HfSiO4 (I41/amd), N on O's site next to Si on Hf's site, in its lowest form at each charge
functional: DD-r2SCAN
remark: not checked against measurements
lowest principal value of the elastic dipole (positive if it expands the crystal) (charge -1, Fermi level at the valence band top): -16.7 eV
middle principal value of the elastic dipole (positive if it expands the crystal) (charge -1, Fermi level at the valence band top): -7.1 eV
highest principal value of the elastic dipole (positive if it expands the crystal) (charge -1, Fermi level at the valence band top): 7.1 eV

reaction Co(acac)3* → Co(acac)2* + acac* on Si-terminated CoSi2(111) precovered with 5.4 Cl per nm², 1.49 nm² cell, acac: acetylacetonate
functional: RPBE//rev-vdW-DF2
remark: the barrier may be far too high, as the path may not begin at the reactant's lowest pose; a lower path may have been missed; DFT didn't follow the whole path
energy of the transition state relative to the gas-phase reactant: 2.38 eV

HfO₂:Gd (Pca2₁, 12.5% cation-site substitution, 3.12% of O sites vacant for charge balance), biaxially strained (+2%) (111) film, single Hf₂₈Gd₄O₆₂ SQS, coherent polarization reversal, O-crossing path through Pbcm (cation planes traversed)
functional: PBEsol
remark: the same calculation in r2SCAN+rVV10 missed its lab check; real films switch at far lower fields
intrinsic coercive field from the path's steepest slope (forward): 22.0 MV/cm
intrinsic coercive field from the path's steepest slope (backward): 30.0 MV/cm

a-InGaZnO₄ terminated by OH at an areal density of 6.9 nm⁻², band of the Zn-O stretch of O bonded to Ga, In and Zn (mixed with the In-O stretch of O bonded to Ga, In and Zn; skeletal bend at Ga bonded to five O; one mode per cell) at the reacting site after the step O-H* + ZnEt2 → O-ZnEt* + C2H6, lateral cell size 1.2 nm²
functional: r2SCAN+rVV10
remark: such values missed their lab check in r2SCAN+rVV10; one small patch, and a learned potential made the glass; noisy force constants; the product may have lower forms
harmonic wavenumber: 699 cm-1
harmonic wavenumber with D in place of H: 697 cm-1

H₂O* → OH* + H* step on the (10-15) facet of Ru precovered with 1.2 DMBD per nm², 1.69 nm² cell, dmbd: 2,3-dimethylbutadiene
functional: r2SCAN+rVV10//rev-vdW-DF2
remark: not checked against measurements
reaction energy (each species adsorbed separately): -1.03 eV

adsorbate-free monoclinic WO₃(001) surface, ordered monolayer of the phosphonic acid C11H26NO3P (R-PO(OH)2 → RPO3H* + H*, R = 11-aminoundecyl, H* on a surface anion), 3.69 molecules/nm², 2 per cell
functional: r2SCAN+rVV10 on rev-vdW-DF2 geometries
remark: this kind of calculation missed its lab check; such changes were mostly too negative; protons moved, so the layer isn't quite the equation's product
change in work function on coating (the step in the vacuum level, with no band bending): -1.74 eV

hydroxyl-covered α-Al₂O₃(1-102) with terminal OH at 4.1/nm² and bridge-bonded OH at 4.1/nm², band of the bend of OH bonded to three Al (the highest in wavenumber of 4 such; 3 modes per cell) at the reacting site after the step O-H* + HfCl4 → O-HfCl3* + HCl, lateral cell size 1.2 nm²
functional: PBEsol
remark: not checked against measurements; the product may have lower forms
infrared intensity (per cell, field normal to the surface): 32 km/mol

bare Ir(111), band of the antisymmetric N-C stretch of CH3 bonded to N (mixed with the rock of CH3 bonded to N; the lower in wavenumber of 2 such; 3 modes per cell) at the reacting site after the step Hf(NMe2)4 → Hf(NMe2)3* + NMe2*, 1.0 nm² cell
functional: r2SCAN+rVV10
remark: the product may have lower forms
mean length of the stretching bonds: 1.467 Å
Cartesian force constant between the bond's two atoms (along the bond): 17.9 eV/Å²
share of the named motion in the band: 48 %

one Ge interstitial in phosphorus-doped silica glass with one P per eight Si, net charge +2, Fermi energy at midgap, cell average over ground-state sites
functional: r2SCAN+rVV10 on r2SCAN geometries
remark: not checked against measurements; the glass is a bond-switching model
solution energy (against bulk Ge): 2.75 eV
solution energy (against a free Ge atom): -1.31 eV

F added to a regular Si-Si bond near the interface of SiO₂ on Si-strained Si₀.₇₅Ge₀.₂₅(001), 1.5 Å from interface 1 on the Si₀.₇₅Ge₀.₂₅ side
functional: HSE06
remark: one site in one model; the passivant doesn't stay bonded at the defect; the defect moves or rebonds away from this site; its depth differs with its charge; this method missed its lab check
transition level above valence band of Si0.75Ge0.25 (+1/0): 0.05 eV
transition level above valence band of Si0.75Ge0.25 (0/-1): 0.70 eV

hydrolysis of the Al–As bond in the AlAs cluster model Al(OH)₂(H₂O)-AsH₂ by H2O in aqueous solution, 3 further explicit waters, in pure water, an alternative to the lowest path found, hydrolysis
functional: LC-ωPBE-D3(BJ)/SMD//B3LYP-D4
remark: this method missed its lab check; the metal has fewer neighbors than in many solids, so may react far more easily than its film; the metal may hold too few waters; ωB97M-V's barriers on metals are below measured ones
Gibbs energy barrier at 25 °C (largest rise from the reactants or any minimum reached first): 46.3 kJ/mol

Si₀.₅Ge₀.₅(100)-p(2×2) (clean, asymmetric-dimer model), reacted O3 (split into 3 × O (on Si)), surface coverage 0.82 nm⁻²
functional: r2SCAN on r2SCAN+rVV10 geometries
remark: one random arrangement of the alloy; other products may be lower
shift of the vacuum level by the adsorbate (relative to the adsorbate-free surface): -0.01 eV